DFT results

crystal, case, theory, remark, isotropic ¹³⁹La hyperfine coupling a [MHz], axial ¹³⁹La hyperfine coupling b (A∥ = a + 2b) [MHz]
A-type lanthanum oxide, "nitrogen at the oxygen position complexed with nitrogen at the oxygen position (N(O)–N(O)), charge +1, spin 1/2, on the O site with 6 La at a mean 2.73 Å and the O site with 4 La at a mean 2.39 Å, about Cs symmetry, nucleus: La with 6 O at 2.33 to 2.73 Å and 1 N at 2.91 Å, 2.91 Å from the atom with the most spin, mean of 2 alike", DD-PBE0 on HSE06 geometries, this charge is never the stable one; the isotropic part lacks core polarization, -1.29, 2.55